Fe(110)–TiO2(110) (rutile structure) interface | r²SCAN+rVV10 | interfacial spacing d 1.37 angstrom
Ge4As2Te7(0001) [R-3m] on a Ge(111) [Fd-3m] substrate | r²SCAN+rVV10 | smallest cross-interface atomic separation 3.23 angstrom
P6/mmm TaB2(10-11) on F-43m InP(110) | r²SCAN+rVV10 (remark: this method failed a lab check: work of separation) | ideal work of separation 1.28 J m⁻²
VFeSb(110) [F-43m] covered by BaTe2(112) [I4/mcm] | r²SCAN+rVV10 with HSE06 band edges | valence-band offset (BaTe2 minus VFeSb) 0.378 eV | conduction-band offset (BaTe2 minus VFeSb) 0.0129 eV
TlI(001) [Cmcm] on a Ba2ZrS4(001) [I4/mmm] substrate | r²SCAN+rVV10 | ideal work of separation 0.447 J m⁻² | smallest cross-interface atomic separation 2.84 angstrom | dipole-induced potential shift at the interface 1.12 eV
tetragonal As2Ba2O2Zn3(105) surface in I4/mmm | r²SCAN | surface energy σ 0.58 J m⁻²
Cu(111) [Fm-3m] on a CdS(11-20) [P63mc] substrate | r²SCAN+rVV10 | smallest cross-interface atomic separation 2.29 angstrom | dipole-induced potential shift at the interface 0.201 eV
Ge(111) [Fd-3m] covered by Ac2O3(0001) [P-3m1] | r²SCAN+rVV10 with HSE06 band edges | valence-band offset (Ac2O3 minus Ge) -1.40 eV | conduction-band offset (Ac2O3 minus Ge) 2.81 eV
ScRh3(100) [Pm-3m] on a La(100) [Fm-3m] substrate | r²SCAN+rVV10 | ideal work of separation 4.21 J m⁻² | smallest cross-interface atomic separation 2.78 angstrom | ΔΦ (ScRh3 relative to La) 2.22 eV
LiCoO2(10-14) [R-3m] on a SrGeTeO6(11-20) [P312] substrate, lattice match 2 | r²SCAN+rVV10 | ideal work of separation 2.08 J m⁻² | smallest cross-interface atomic separation 1.83 angstrom | dipole-induced potential shift at the interface -0.694 eV
Ag(111)–Al2O3(0001) (corundum structure) interface | r²SCAN+rVV10 with HSE06 band edges | E_c − E_F at the interface 5.30 eV [lab value: Ag on Al2O3: Schottky barrier for electrons = 2.71 eV (film, 77 K, 2.5 nm thermally grown AlOx tunnel barrier, Fowler-Nordheim tunnelling onset)]
NaN3(01-12) [R-3m] covered by Ba4As2O(001) [I4/mmm] | r²SCAN+rVV10 with HSE06 band edges | valence-band offset (Ba4As2O minus NaN3) 2.96 eV | conduction-band offset (Ba4As2O minus NaN3) -1.14 eV
AlAs1−xSbx (x = 0.625)–InAs1−xPx (x = 0.3125) heterointerface (substrate: InP(001)) | HSE06+SOC | conduction-band offset (InAs0.6875P0.3125 minus AlAs0.375Sb0.625) -0.935 eV | valence-band offset (AlAs0.375Sb0.625 minus InAs0.6875P0.3125) 0.152 eV | theoretical band gap of AlAs0.375Sb0.625 1.41 eV | theoretical band gap of InAs0.6875P0.3125 0.631 eV
SrO(100) [Fm-3m] on a Sr2Sn(100) [Pnma] substrate | r²SCAN+rVV10 | ideal work of separation 0.681 J m⁻² | smallest cross-interface atomic separation 2.45 angstrom | dipole-induced potential shift at the interface -1.18 eV
LaOF(101) [P4/nmm] covered by MgCl2(0001) [P-3m1] | r²SCAN+rVV10 with HSE06 band edges | valence-band offset (MgCl2 minus LaOF) -2.43 eV | conduction-band offset (MgCl2 minus LaOF) -1.82 eV
SiSe2(110) [Ibam] on a BaZnF4(010) [Cmc21] substrate | r²SCAN+rVV10 | ideal work of separation 0.219 J m⁻² | smallest cross-interface atomic separation 2.95 angstrom | dipole-induced potential shift at the interface -0.245 eV
Fm-3m Cu(110) on P6/mmm Li3N(10-10) | r²SCAN+rVV10 (remark: this method failed a lab check: work of separation) | ideal work of separation 1.66 J m⁻²
Ag(110) [Fm-3m] contact to Cu2CdSiS4(010) [Pmn21] | r²SCAN+rVV10 with HSE06 band edges (remark: this method failed a lab check: a barrier's change between two metals on one substrate) | E_c − E_F at the interface 0.995 eV | E_F − E_v at the interface 1.36 eV
SrNb4O6(001) [P4/mmm] on a SiSe2(010) [Ibam] substrate | r²SCAN+rVV10 | smallest cross-interface atomic separation 2.81 angstrom | dipole-induced potential shift at the interface -0.754 eV
Mg3Ru on amorphous HfO2 | r²SCAN (remark: a learned potential made the glass; this method failed a lab check: effective work function on HfO₂) | metal gate effective work function 3.22 eV
Nb5Se4(110) [I4/m] on a HfN(100) [Fm-3m] substrate | r²SCAN+rVV10 | ideal work of separation 1.70 J m⁻² | smallest cross-interface atomic separation 2.38 angstrom | ΔΦ (Nb5Se4 relative to HfN) 1.69 eV
In0.6875Ga0.3125As0.625P0.375–InxAl1−xAs (x = 0.0625) heterointerface (substrate: InP(001)) | HSE06+SOC | conduction-band offset (In0.0625Al0.9375As minus In0.6875Ga0.3125As0.625P0.375) 0.618 eV | valence-band offset (In0.6875Ga0.3125As0.625P0.375 minus In0.0625Al0.9375As) 0.205 eV | theoretical band gap of In0.6875Ga0.3125As0.625P0.375 0.836 eV | theoretical band gap of In0.0625Al0.9375As 1.66 eV
β-AlGaO3/β-AlIn0.5Ga0.5O3 on β-Ga2O3(001) | a dielectric-dependent hybrid+SOC | conduction-band offset (β-AlIn0.5Ga0.5O3 minus β-AlGaO3) -0.730 eV | theoretical band gap of β-AlGaO3 6.04 eV | theoretical band gap of β-AlIn0.5Ga0.5O3 5.14 eV
PaN(110) [Fm-3m] on a CdZnTe2(112) [P-4m2] [zincblende (110)] substrate | r²SCAN+rVV10 (remark: this method failed a lab check: work of separation) | ideal work of separation 1.33 J m⁻²
Fm-3m YP(100) on F-43m InP(110) | r²SCAN+rVV10 (remark: this method failed a lab check: work of separation) | ideal work of separation 0.985 J m⁻²
Pm-3m RuAl(100) on C2/c ZnSiO3(010) | r²SCAN+rVV10 (remark: this method failed a lab check: work of separation) | ideal work of separation 1.58 J m⁻²
TiO2(101) [P42/mnm] on a GeS(100) [Pnma] substrate | r²SCAN+rVV10 | ideal work of separation 0.379 J m⁻² | smallest cross-interface atomic separation 2.80 angstrom | dipole-induced potential shift at the interface -0.0178 eV
Bi2Sn2O7(110) [Fd-3m] covered by Sc2S3(001) [Fddd] | r²SCAN+rVV10 with HSE06 band edges | valence-band offset (Sc2S3 minus Bi2Sn2O7) 1.11 eV | conduction-band offset (Sc2S3 minus Bi2Sn2O7) -0.469 eV
TiAl(101) on Ti-ended Ti2SnC(0001) (211 MAX structure) | r²SCAN+rVV10 | ideal work of separation 4.00 J m⁻² | adhesion work (no more than twice the surface energy of the metal) 4.00 J m⁻² | Young's contact angle 17.4 ° | interfacial spacing d 2.43 angstrom
Au(100) [Fm-3m] contact to LaP(100) [Fm-3m] | r²SCAN+rVV10 with HSE06 band edges (remark: this method failed a lab check: a barrier's change between two metals on one substrate) | E_c − E_F at the interface -0.301 eV | E_F − E_v at the interface 0.376 eV
ZnSnO3(11-20) [R3c] on a GaN(110) [F-43m] substrate | r²SCAN+rVV10 | ideal work of separation 3.37 J m⁻² | smallest cross-interface atomic separation 1.83 angstrom | dipole-induced potential shift at the interface 0.612 eV
Nb(110) [Im-3m] on a RbIO3(11-20) [R3m] substrate | r²SCAN+rVV10 | smallest cross-interface atomic separation 2.02 angstrom | dipole-induced potential shift at the interface 0.233 eV